Computed values

[DFT (r2SCAN)] Al3CuRu2 [#65], at 2.5 GPa: computed VBM–CBM gap = 0.00 eV
[DFT (PBEsol)] PbCsCO3F [#187], biaxially strained by +1.5% in the (0001) plane, cell otherwise fixed: lowest zone-centre optic mode frequency (negative when imaginary) = -27.07 1/cm